Formula, Symmetry, Functional, Result
CaGaB₃O₇, Cmme, r2SCAN meta-GGA, centroid of the Ca-projected phonon DOS 172 cm^-1; centroid of the Ga-projected phonon DOS 245 cm^-1; centroid of the B-projected phonon DOS 841 cm^-1; centroid of the O-projected phonon DOS 572 cm^-1
BaCo₂(PO₄)₂, R3̄, r2SCAN+U, centroid of the Ba-projected phonon DOS 85 cm^-1; centroid of the Co-projected phonon DOS 210 cm^-1; centroid of the P-projected phonon DOS 636 cm^-1; centroid of the O-projected phonon DOS 504 cm^-1